First-principles data

1. H-doped Σ5 (001) twist grain boundary in bcc Mo, solute coverage of one atom per 0.99 nm²: RPBE (remark: the same calculation in r2SCAN missed its lab check) minimum segregation energy over all sites, relative to an interstitial site in bulk Mo (negative if bound) -0.87 eV
2. B at the Mo(110)/N-terminated wurtzite AlN(000-1) coincidence interface, most stable interstitial site, one solute atom per 0.84 nm², matched at 6:5 surface cells, rotated by 19.5°, AlN strained by 1.4% and -0.6%: r2SCAN meta-GGA (remark: not checked against measurements; an idealized interface, with no sites tried inside the AlN) energy change on moving the solute from an interstitial site in bulk Mo to the segregation site -1.43 eV
3. C at the Mo(110)/TiN(111) coincidence interface with N-terminated TiN, most stable interstitial site, one solute atom per 0.98 nm², matched at 14:13 surface cells, rotated by 0.8°, TiN strained by 0.2% and -2.7%: r2SCAN meta-GGA (remark: not checked against measurements; an idealized interface, with no sites tried inside the TiN) energy change on moving the solute from an interstitial site in bulk Mo to the segregation site -1.72 eV
4. N at the coincidence interface of Mo(110) with Ta-terminated WC-type TaN(0001), most stable interstitial site, one solute atom per 1.05 nm², matched at 15:14 surface cells, rotated by 0.4°, TaN strained by 1.4% and -0.7%: r2SCAN meta-GGA (remark: not checked against measurements; an idealized interface, with no sites tried inside the TaN) energy change on moving the solute from an interstitial site in bulk Mo to the segregation site -2.42 eV